Simulation summary

In$_2$GaN$_3$ (space group #119) by DFT (PBEsol) -> elastic constant C$_{44}$ 93.24 GPa, Hill-averaged Poisson ratio 0.310, hardness (Vickers, empirical estimate) 9.808 GPa, longitudinal sound velocity v$_l$ (polycrystalline) 5.915 km/s, polycrystalline shear wave velocity 3.105 km/s, elastic Debye temperature θ$_D$ 428.7 K
In$_4$P$_3$As (space group #121) by PET-OMAD-S (machine-learned potential) -> elastic constant C$_{44}$ 40.82 GPa, Hill-averaged Poisson ratio 0.290, hardness (Vickers, empirical estimate) 4.551 GPa, longitudinal sound velocity v$_l$ (polycrystalline) 4.522 km/s, polycrystalline shear wave velocity 2.458 km/s, elastic Debye temperature θ$_D$ 275.2 K
InGaSb$_2$ (space group #156) by DFT-LDA (remark: doubtful) -> elastic constant C$_{44}$ 20.96 GPa, Hill-averaged Poisson ratio 0.291, hardness (Vickers, empirical estimate) 3.638 GPa, longitudinal sound velocity v$_l$ (polycrystalline) 3.777 km/s, polycrystalline shear wave velocity 2.051 km/s, elastic Debye temperature θ$_D$ 216.8 K
Hf3ZrMo8 (space group R3m) by PET-OMAD-S (machine-learned potential) -> elastic constant C$_{44}$ 42.45 GPa